DFT results

Compound, Space group, Theory, net magnetic moment μ [μ_B/atom]
Ti₄CoO₈, No. 12, PBEsol, 0.08